crystal	case	theory	remark	result
InGaZnO4 quenched into the amorphous state at 3 K ps⁻¹	O atom (bonded to 1 In, 2 Ga and 1 Zn at 1.90 to 2.34 Å), defect-free, quenched sample 7	HSE06 on r2SCAN geometries	such values missed their lab check; a learned potential made the glass	electric quadrupole coupling constant C_Q of the O-17 nucleus -0.79 MHz
amorphous SiO2 with a surface OH density of 4.1 nm⁻²	band of the antisymmetric Hf-Cl stretch of Cl bonded to Hf (mixed with the torsion of OH bonded to Si; one mode per cell) at the reacting site after the step O-H* + HfCl4 → O-HfCl3* + HCl, 1.5 nm² cell	rev-vdW-DF2	not checked against measurements; one small patch, and a learned potential made the glass; the product may have lower forms; less sure, as it couples to atoms that were held	absolute IR intensity A per cell (E-field perpendicular to the surface) 1.6 km/mol